DFT results

Formula; Case; Method; Remark; Quadrupole coupling C_Q of ¹⁷O [MHz]; Field-gradient asymmetry η
InGaZnO4 (amorphous, low density, 5.24 g/cm³); "O atom (bonded to 1 In and 2 Ga; to 2 In, 1 Ga and 1 Zn without the defect; 2.85 Å from the defect) at an O vacancy holding two H (charge +2; as one H on metal and a hydroxyl; the missing O was bonded to 2 In and 2 Zn; nearest metals Zn at 1.9 Å, Zn at 2.0 Å, In at 2.3 Å, In at 2.7 Å and Ga at 3.5 Å)"; r2SCAN meta-GGA; "such values missed their lab check; a learned potential made the glass"; 5.94; 0.24